Computed values

According to PET-OMat-S (machine-learned potential), TiNb2Ni2Ru [I4/mmm] has a K0 of 186 GPa.
According to r²SCAN, intermetallic NbW [Cmme] has a K0 of 238 GPa.
According to MACE-MPA-0 (machine-learned potential), HgAgAsO4 [I-4] has a K0 of 31 GPa.
At the r²SCAN level, the gallium aluminum phosphide GaAl2P3 [Imm2] shows a K0 of 90 GPa.
At the GGA-PBEsol level, LaWN2 [P4/mmm] shows a K0 of 204 GPa.
At the GGA-PBEsol level, In6P3SbAs2 [C2/m] shows a K0 of 73 GPa.
According to MACE-MPA-0 (machine-learned potential), Cs2Sn2O3 [R-3m] has a K0 of 17 GPa.
At the GGA-PBEsol level, intermetallic YScPdCu [F-43m] shows a K0 of 98 GPa.